Crystal  Case  Theory  QTAIM charge of the reacting Zn atom in the transition state [e]  QTAIM charge of the reacting F atom in the transition state [e]  QTAIM charge of the reacting H atom in the transition state [e]
ZnF2(110) plus one ZnF2 unit  ligand transfer F* + Hhfac → hfac* + HF, which hands hfac to the added Zn atom (originally bonded to 5 F), 1.65 nm² cell  r²SCAN+rVV10  1.50  -0.76  0.70